Calculated properties

According to DD-r2SCANH with spin-orbit coupling, Ba2N3Ta [C2/c, no. 15] has an excess of the smallest direct bandgap over the fundamental bandgap at the DD-r2SCANH level of 0.01 eV.

At the DD-r2SCANH with spin-orbit coupling level, CuK2Se4Ta [Fddd, no. 70] shows an excess of the smallest direct bandgap over the fundamental bandgap at the DD-r2SCANH level of 0.08 eV.

At the DD-r2SCANH with spin-orbit coupling level, wulfenite (lead molybdenum oxide) shows an excess of the smallest direct bandgap over the fundamental bandgap at the DD-r2SCANH level of 0.14 eV.

According to DD-r2SCANH with spin-orbit coupling, N2NaTa [R-3m, no. 166] has an excess of the smallest direct bandgap over the fundamental bandgap at the DD-r2SCANH level of 0.61 eV.

According to DD-r2SCANH with spin-orbit coupling, Cu2RbSe4Ta [Ama2, no. 40] has an excess of the smallest direct bandgap over the fundamental bandgap at the DD-r2SCANH level of 0.01 eV.